{"formula": "rhombohedral In2SeS", "sg": "No. 160", "xc": "SCAN+rVV10", "hole mass (harmonic mean over directions) [m_e]": 0.320}
{"formula": "tetragonal ZnRu6Si", "sg": "No. 123", "xc": "r²SCAN", "lowest optical phonon at the zone centre (negative if imaginary) [cm⁻¹]": 83.11}